First-principles data

Crystal, Symmetry, System, Functional, Remark, Theoretical Eg [eV]
TaWAs2, Pmn21, -, TPSS, -, 0.0
In6Al2PtO8, "Fm-3m, no. 225", -, HISS+SOC, -, 2.4
(1 1 0) TaCoCuAl surface, "F-43m, no. 216", film thickness 4.2 Å, r2SCAN, doubtful: the gap is so narrow that the bands may be crossed or inverted, 0.0
(1 0 0) ZrAl2Si surface, "I4/mmm, no. 139", film thickness 5.7 Å, HSE06, -, 0.0
(1 0 0) RbAgO2 surface, "C2/c, no. 15", film thickness 16.3 Å, HSE06, -, 2.2
MgBeHg6S8, "F-43m, no. 216", -, HSE06, -, 1.4
Ba3SrSn2O8, "Amm2, no. 38", -, HSE12, -, 5.0
(11-20) Ti2GaC MAX phase surface, "P6_3/mmc, no. 194", film thickness 6.1 Å, AM05, -, 0.0
(11-20) LaMnSbO6 surface, "P312, no. 149", film thickness 7.7 Å, HISS, -, 3.9
K2PdH3Br, Amm2, -, PBEsol, -, 2.2
(1 1 0) TaPt8 surface, "I4/mmm, no. 139", film thickness 5.9 Å, PBEsol, -, 0.0
LaVNiP2, "I-4m2, no. 119", -, r²SCAN+rVV10, -, 0.0
Rb2TeSe2, Cmc21, "(110) surface, 19.0 Å film", HSE06, -, 1.8
SrAgCu, P-6m2, -, HSE06, -, 0.0
(10-10) Sc2HfB6 surface, "P6/mmm, no. 191", film thickness 18.8 Å, r²SCAN+SOC, -, 0.0
Fr2HgF2Cl2, "I4/mmm, no. 139", -, HISS, -, 4.4